We ran r²SCAN on wurtzite MnSe and found that its mean on-site force constant Φii of Mn is 99 N/m and its mean on-site force constant Φii of Se is 114 N/m. We ran r²SCAN on h-Al2Ti and found that its mean on-site force constant Φii of Ti is 165 N/m and its mean on-site force constant Φii of Al is 131 N/m. When AgC2N2H4S (P-1) is calculated with r2SCAN+rVV10, the mean on-site force constant Φii of Ag is 80 N/m, the mean on-site force constant Φii of C is 786 N/m, the mean on-site force constant Φii of N is 687 N/m, the mean on-site force constant Φii of H is 248 N/m and the mean on-site force constant Φii of S is 215 N/m. When RhTbSr3O6 (R-3c) is calculated with r²SCAN, the mean on-site force constant Φii of Sr is 118 N/m, the mean on-site force constant Φii of Tb is 298 N/m, the mean on-site force constant Φii of Rh is 484 N/m and the mean on-site force constant Φii of O is 156 N/m. We ran r²SCAN on BaCuO2 (Cmcm) and found that its mean on-site force constant Φii of Ba is 104 N/m, its mean on-site force constant Φii of Cu is 237 N/m and its mean on-site force constant Φii of O is 132 N/m. We ran r²SCAN on Mg2SnSiN4 (I-42m) and found that its mean on-site force constant Φii of Mg is 200 N/m, its mean on-site force constant Φii of Sn is 349 N/m, its mean on-site force constant Φii of Si is 491 N/m and its mean on-site force constant Φii of N is 298 N/m. When K2Mn(SO4)2·2H2O (P-1) is calculated with r2SCAN+U, the mean on-site force constant Φii of K is 41 N/m, the mean on-site force constant Φii of Mn is 141 N/m, the mean on-site force constant Φii of H is 264 N/m, the mean on-site force constant Φii of S is 1227 N/m and the mean on-site force constant Φii of O is 392 N/m. We ran r²SCAN on BaSi7P10 (P1) and found that its mean on-site force constant Φii of Ba is 39 N/m, its mean on-site force constant Φii of Si is 240 N/m and its mean on-site force constant Φii of P is 190 N/m.